DFT results

According to r²SCAN, SrCrMoO7 [Aem2, orthorhombic] has a volume of 16.9 Å³/atom. According to r²SCAN, Ce2Mg3Al7C8 [P3m1, trigonal] has a largest atomic moment of 0.47 μB, a magnetisation of 0.05 T and a size of the spin polarisation at Fermi level of 52 %. At the r²SCAN level, LiTiRuO4 [Imm2] shows a net moment of 0.00 μB/atom. According to r²SCAN, La2NiIrO6 [P21/c] has an energy of formation of -2.40 eV/atom. According to r²SCAN, Ba3FeAuO4 [I4/mcm, tetragonal] has a density of 6.75 g/cm³, an energy above competing phases of 284 meV/atom and a cohesive energy of 4.80 eV/atom. At the r2SCAN+U+rVV10 level, CoMo(OH)6 [P21] shows a volume of 7.9 Å³/atom. At the r²SCAN level, Li2AgF4 [P21/c, monoclinic] shows a volume of 12.2 Å³/atom. At the GGA-PBE level, LaFe3Si [P4/nmm] shows a largest atomic moment of 2.35 μB, a magnetisation of 0.00 T, a size of the spin polarisation at Fermi level of 0.0 % and a lead of parallel spins over the best other order of -3 meV per magnetic atom. At the DD-r2SCANH with spin-orbit coupling level, RhNbO4 [P-421m, tetragonal] shows an excess of the least direct gap over the band gap by DD-r2SCANH of 0.05 eV. At the r²SCAN level, Cs2NaFe3O6 [C2, monoclinic] shows a volume of 17.0 Å³/atom. According to r²SCAN, ZrRh6Si4 [P-6m2, hexagonal] has a shear modulus of 96 GPa and a Young's modulus of 254 GPa. According to GGA-PBE, LaSc2AcO6 [Pmc21] has a net moment of 0.00 μB/atom. According to r2SCAN+rVV10, FeUN2Br2 [Cmcm, orthorhombic] (remark: the magnetic order is undecided) has a largest atomic moment of 2.78 μB, a magnetisation of 0.00 T, a size of the spin polarisation at Fermi level of 0.0 % and a lead of parallel spins over the best other order of -2 meV per magnetic atom. According to r²SCAN, Fe5Co4Ga [P63/mmc, hexagonal] has a largest atomic moment of 2.95 μB, a magnetisation of 1.97 T, a size of the spin polarisation at Fermi level of 33 % and a lead of parallel spins over the best other order of 49 meV per magnetic atom. At the r²SCAN level, K6Hg5O8 [C2/m, monoclinic] shows a density of 5.58 g/cm³, an energy above competing phases of 28 meV/atom and a cohesive energy of 2.59 eV/atom. According to r²SCAN, KNiCoSe2 [I-4m2] has a net moment of 0.00 μB/atom. At the r²SCAN level, CsH4 [P63/m, hexagonal] shows an energy of formation of -0.08 eV/atom. According to GGA-PBE, K4LiInSn3 [Cc] has a calculated least direct gap of 0.52 eV. At the r2SCAN+U level, MgMnCrO4 [C2/c, monoclinic] (element: Mg) shows a mean binding energy of the Mg of 6.55 eV per atom, a mean voltage for removing all the Mg of 3.27 V, a swelling with the Mg, against the emptied crystal of 10.6 %, an energy above rivals with all the Mg removed of 169 meV per atom and a mean voltage of taking out all its Mg of 3.27 V. According to r²SCAN, YPaO4 [C2/m, monoclinic] has a density of 8.23 g/cm³, an energy above competing phases of -153 meV/atom and a cohesive energy of 7.66 eV/atom. According to GGA-PBE, Na3CrO3N [Pmn21] has an energy of formation of -1.50 eV/atom. At the r2SCAN+rVV10 level, K2TaTcN4 [P21, monoclinic] shows a largest atomic moment of 0.58 μB, a magnetisation of 0.00 T, a size of the spin polarisation at Fermi level of 0.0 % and a lead of parallel spins over the best other order of -55 meV per magnetic atom. According to HSE, YCuS2 [P212121, orthorhombic] has a calculated band gap of 2.09 eV. At the HSE level, PbSnSe2 [Pmn21, orthorhombic] shows a calculated least direct gap of 1.34 eV.